Ga5PAs4 in I-4 | HSE06 hybrid DFT | wavenumber of the lowest-lying optical phonon at the Brillouin zone centre (negative if imaginary) 96.69 cm-1
ZrV2Mo3 in Cmmm | PET-MAD-S 1.6 (machine-learned potential) | wavenumber of the lowest-lying optical phonon at the Brillouin zone centre (negative if imaginary) 128.9 cm-1
IrSiGe in #31 | PET-OMat-S (machine-learned potential) | wavenumber of the lowest-lying optical phonon at the Brillouin zone centre (negative if imaginary) 62.37 cm-1
calcium palladium aluminum silicide CaPdAlSi2 in #119 | MACE-MPA-0 (machine-learned potential) | wavenumber of the lowest-lying optical phonon at the Brillouin zone centre (negative if imaginary) 68.50 cm-1
Mg2Hg2Se3Te in #115, +1.6% biaxial strain parallel to (100), zero out-of-plane strain | HSE06 hybrid DFT | wavenumber of the lowest-lying optical phonon at the Brillouin zone centre (negative if imaginary) 20.00 cm-1
molybdenum arsenide MoAs2 in #12, +4.5% uniaxial deformation along [001], cell otherwise fixed | MACE-MPA-0 (machine-learned potential) | wavenumber of the lowest-lying optical phonon at the Brillouin zone centre (negative if imaginary) 124.8 cm-1
Mn-Pb-Al compound MnPbAl2 in #139 | HSE06 hybrid DFT | wavenumber of the lowest-lying optical phonon at the Brillouin zone centre (negative if imaginary) 43.09 cm-1
hexagonal Y2O3 in #164 | GAM | wavenumber of the lowest-lying optical phonon at the Brillouin zone centre (negative if imaginary) 128.7 cm-1